VPd2Au in P4/mmm | PET-OMAD-S (machine-learned potential) | C44: 77.12 GPa | ν (Hill average): 0.348 | polycrystalline longitudinal elastic wave velocity v_l: 4.624 km/s | v_t (polycrystal): 2.231 km/s | elastic Debye temperature θ_D: 304.9 K
tetragonal LaCo2B2 in I4/mmm, under biaxial strain of -1% in the (001) plane | hybrid DFT (HSE06) | volume per atom: 12.9 Å³ per atom
orthorhombic CaIrFeGe2 in F222 | PBEsol+DMFT | largest paramagnetic-state d-shell local moment at long times: 1.368 μB | largest unscreened (instantaneous) d-shell local moment: 2.108 μB | quasiparticle mass renormalization: 2.368
tetragonal Cs2Mg2SbBi in P4mm | r2SCAN+rVV10 (remark: doubtful: it includes the strain energy of another functional's geometry) | formation energy: -0.68 eV/atom
monoclinic In2AlAs2Bi in Cm | DFT (r2SCAN) | formation energy: -0.29 eV/atom
tetragonal Ge5Sn in I-4m2 | DFT-PBEsol | electronic density of states near the Fermi level (within about 0.2 eV): 0.048 states/eV per atom
rhombohedral SrMgCu2 in R3m | DFT-PBEsol (remark: doubtful) | unscreened plasma frequency along c: 3.765 eV | product of resistivity and electron mean free path along the c direction: 21.00 10⁻¹⁶ Ω m²
tetragonal TaCo2B2 in I4/mmm, under biaxial strain of -0.75% in the (110) plane | HSE03 | volume per atom: 9.3 Å³ per atom